DFT results

RPBE gives ScInN2 (P4/mmm) a formation energy of -0.57 eV atom⁻¹.
r2SCAN predicts that tetragonal GeHfO2S (P4/mmm) has a formation energy of -1.88 eV atom⁻¹.
PBE+D4 gives hexagonal Mg2LaCu9 (P6_3/mmc) (remark: doubtful: it includes the strain energy of another functional's geometry) a formation energy of -0.06 eV atom⁻¹.
PBE gives rhombohedral Ga2SbBr (R-3m) (remark: doubtful: it includes the strain energy of another functional's geometry) a formation energy of -0.16 eV atom⁻¹.